Computed values

near-interface Si dangling bond with two C and one N back-bonds at nitrided SiO2 on 4H-SiC(11-20), Δz = 0.7 Å into 4H-SiC from interface 1; DFT-r2SCAN (remark: one site in one model; the same calculation in HSE06 failed its lab check); transition level above valence band of 4H-SiC (+1/0): 0.91 eV; transition level above valence band of 4H-SiC (0/-1): 2.37 eV